Q: What does r2SCAN give for La3Ni6Sb5 [Pmmn]?
A: The plasma frequency ωp is 2.60 eV, the r.m.s. Fermi speed is 2.88 ×10⁵ m/s, the product of electrical resistivity ρ and carrier mean free path λ is 22.4 ×10⁻¹⁶ Ω m², the ωp,min is 1.91 eV, the largest intraband plasma frequency is 3.42 eV and the ρλ product along the best axis is 13.8 ×10⁻¹⁶ Ω m².

Task: estimate the r²SCAN+U result for SrLaMnNbO₆ [Pc, monoclinic].
Answer: first-order pressure coefficient of the electronic gap -48.3 meV/GPa, computed dE_g/d ln V 7.08 eV, computed direct band gap deformation potential ∂Eg,dir/∂ln V 7.06 eV, relative change in magnetic moment per unit volumetric strain, (dM/M)/(dV/V) 0.10 and bulk modulus (K) 147 GPa